ordered BaZr0.5Ti0.5O3 (Fm-3m, no. 225) by PBE+rVV10L+U (remark: doubtful: it includes the strain energy of another functional's geometry) => ΔE_mix vs. Pm-3m BaTiO3 and Pm-3m BaZrO3 -6.933 meV atom⁻¹